DFT results

According to PBE0-D3(BJ)//ωB97X-D3(BJ), dissociative ionization of gaseous Al(NH2)2 to Al(NH2)⁺ + NH2 + 2e⁻ by electron impact (remark: not checked against measurements) has a thermochemical threshold energy at 0 K of 11.01 eV. According to rev-vdW-DF2, the reaction Al(hfac)I* → Al(hfac)* + I* on Al-terminated θ-CuAl2(001) (hfac: hexafluoroacetylacetonate) (remark: this method puts whole depositions too far uphill) has a reaction energy (each species adsorbed separately) of 0.62 eV. According to DFT-PBEsol, the band of the O-H stretch of hydrogen-bonded OH bonded to Si (the higher in wavenumber of 2 such; one mode per cell) at the reacting site before the step O-Hf(C5H5)(NMe2)2* → O-HfH(C5H5)(NMe2)* + MeN=CH2 (earlier: HfCp(NMe2)3 binds at O-H and loses NMe2 as HNMe2) on (101)-oriented alpha-cristobalite SiO2 with 4.9 Q3 Si-OH surface sites per nm² (cell covering 1.6 square nanometres) (remark: such values missed their lab check in r2SCAN+rVV10) has a harmonic wavenumber of 3121 cm-1. At the RPBE ΔSCF on r2SCAN+rVV10 geometries level, a Mo atom (bonded to O and 4 Cl, and to Al and Ru of the surface) of intact adsorbed MoOCl4 on bare RuAl(110) (coverage 1.00 per nm²) (remark: its lab check passed, but had no case like this; its calibration, in a metal, may not carry over; at best metastable, as a reacted form is lower; less sure for a transition metal in a compound) shows a core-level Mo 3d5/2 binding energy (from the Fermi level, calibrated to one measured line) of 228.53 eV. At the r2SCAN+rVV10//rev-vdW-DF2 level, the reaction SiF4* → SiF3* + F* on Mo(321) precovered with 16.2 Si per nm² (1.11 nm² cell) (remark: not checked against measurements; the surface itself rearranges) shows a reaction energy (each species adsorbed separately) of -0.14 eV. At the r2SCAN+rVV10 level, HfO2:Ni (Pca2₁, 3.12% cation-site substitution, 1.56% of O sites vacant for charge balance) (fully relaxed, single Hf31NiO63 SQS) (remark: not checked against measurements) shows a mean optical permittivity of 4.71. At the r2SCAN+rVV10 level, Sn adatom on a freestanding 2H-WS2 monolayer (remark: not checked against measurements) shows a formation energy when neutral (from α-Sn) of 2.44 eV. According to r2SCAN with HSE06 band edges, interstitial Pd in ZrO2 [Pca21] (in the growth that favours it most, with chemical potentials relative to the elements of 0 eV for Pd) (remark: a lower state may be missing; not checked against measurements) has a formation energy with Fermi level at valence band top (charge +3) of -1.47 eV, a formation energy with Fermi level at valence band top (charge +2) of -0.21 eV, a formation energy with Fermi level at valence band top (charge +1) of 2.28 eV, a formation energy with Fermi level at valence band top (charge 0) of 5.10 eV and a formation energy with Fermi level in mid gap of 5.03 eV. At the HSE06 on r2SCAN geometries level, an In atom (bonded to 5 O at 2.13 to 2.19 Å) in amorphous InGaZnO4 quenched at 3 K/ps (undefected host, quenched structure no. 7) (remark: such values missed their lab check, which had only other elements; a learned potential made the glass; the sign means little, as η is near 1) shows a quadrupole coupling C_Q of ¹¹⁵In of 98 MHz. According to PBE0-D3(BJ)/SMD//B3LYP-D4 with 12 explicit outer waters, the aqueous equilibrium [W(OH)2(H2O)4]²⁺ ⇌ [W(OH)3(H2O)3]⁺ + H⁺ (remark: the same calculation in ωB97M-V/SMD missed its lab check; the method's mean absolute error on like measurements is 2.2 log units) has a pKa at 25 °C of 2.7. According to ωB97M-V//ωB97X-D3(BJ), H atom loss from the rearranged gas-phase ScH3⁺ ion to give ScH2⁺ (remark: not checked against measurements; a ground state's spin is unsure) has a dissociation energy at 0 K of 2.43 eV. According to ωB97X-D3(BJ), gaseous BCl2F has a dipole moment of 0.28 D. According to r2SCAN + defect scattering theory, a titanium substitutional on zirconium in ZrSi2 (zirconium disilicide) [Cmcm, orthorhombic] (remark: not checked against measurements) has a residual resistivity in the dilute limit (averaged over directions) of 1.22 μΩ cm per at.%, a residual resistivity in the dilute limit (along a) of 0.863 μΩ cm per at.%, a residual resistivity in the dilute limit (along b) of 1.98 μΩ cm per at.% and a residual resistivity in the dilute limit (along c) of 0.804 μΩ cm per at.%. According to r2SCAN-D4/SMD//B3LYP-D4 with no outer waters and a literature proton hydration energy, the aqueous half-reaction [IrCl6]²⁻ + e⁻ ⇌ [IrCl6]³⁻ (remark: the same calculation in ωB97M-V/SMD missed its lab check; the method's mean absolute error on like measurements is 0.26 V) has a standard reduction potential vs SHE of 0.08 V. At the harmonic transition-state theory on optB88-vdW//rev-vdW-DF2 level, the reaction BH2Cl* → BH2* + Cl* on Ru(0001) (remark: the same calculation in rev-vdW-DF2 missed its lab check on barriers) shows a log10 of the forward rate constant in s⁻¹ (200 °C) of 10.1, a log10 of the forward rate constant in s⁻¹ (300 °C) of 10.6, a log10 of the forward rate constant in s⁻¹ (400 °C) of 11.0, a log10 of the backward rate constant in s⁻¹ (300 °C, per site at unit coverages) of 6.5 and a log10 of the reaction probability per collision from the gas (300 °C) of 0.0. According to transition-state theory on optB88-vdW//r2SCAN+rVV10, phenol adsorbed on amorphous Al2O3 with 7.2 OH per 100 Å² of surface (cell footprint 1.11 nm²) (remark: not checked against measurements; includes a surface proton's move; one patch of a glass that a learned potential made; the slab has a lower form) has a Arrhenius activation energy of molecular desorption (250 °C) of 1.29 eV, a log10 of the rate constant of molecular desorption in s⁻¹ (150 °C) of 2.8, a log10 of the rate constant of molecular desorption in s⁻¹ (250 °C) of 5.7, a log10 of the rate constant of molecular desorption in s⁻¹ (350 °C) of 7.7 and a log10 of the rate constant of molecular desorption in s⁻¹ (450 °C) of 9.1.